Calculations on HfZrTaTe2Se4 [Cm] with r2SCAN+rVV10 yield a near-Fermi-level density of states (DOS, window half-width ≈ 0.4 eV) of 0.396 states/eV per atom and a mixing enthalpy with respect to Cm HfZrTaTe6 and Cm HfZrTaSe6 of 15.83 meV/atom.
With BEEF-vdW, we obtain for a Fe atom occupying a Mo lattice site (site 1 of 2) in ordered W0.5Mo0.5S1.5Se0.5 [Imm2] (1 in 4) a total spin magnetic moment of the cell of 2.009 Bohr magnetons and a maximum local spin moment of 1.901 Bohr magnetons.
With DFT-PBEsol, we obtain for the (1 1 0) WRuGe2 surface [Fm-3m] (8.6 Å film) a near-Fermi-level density of states (DOS, window half-width ≈ 0.2 eV) of 1.055 states/eV per atom.
Calculations on a Mn atom occupying a Ge lattice site in stannite Cu2ZnGeSe4 [I-42m] (1 in 4) with r2SCAN+rVV10 (remark: doubtful: the moment doesn't fit the electron count, so bands are partly filled on this k-mesh) yield a total spin magnetic moment of the cell of 3.148 Bohr magnetons and a maximum local spin moment of 4.064 Bohr magnetons.